| compound | symmetry | functional | calculated direct gap Eg^dir [eV] | calculated fundamental gap including spin–orbit effects [eV] | calculated lowest direct energy gap with spin–orbit effects [eV] |
|---|---|---|---|---|---|
| SnZrGe2O7 | C2 | HSE06 hybrid DFT | 4.16 | 4.07 | 4.13 |